Simulation summary

Within r2SCAN, Li2PuAsN [I4/mcm] is found to have a plutonium 6d occupation number per atom of 2.3, a barycentre of the filled part of the Pu 6d band referenced to the valence band edge E_v of -3.21 eV, a plutonium 5f occupation number per atom of 5.2, a barycentre of the filled part of the Pu 5f band referenced to the valence band edge E_v of -1.08 eV, an arsenic 4s occupation number per atom of 1.4 and a barycentre of the filled part of the As 4s band referenced to the valence band edge E_v of -9.88 eV.